Calculated properties

Within r2SCAN, MgZnCdSe2Te [P1] is found to have a ΔE$_{f}$ of -0.91 eV/atom.
WTi$_{3}$C$_{2}$As$_{2}$ [P3m1] was studied in r2SCAN, where its ΔE$_{f}$ equals -0.84 eV/atom.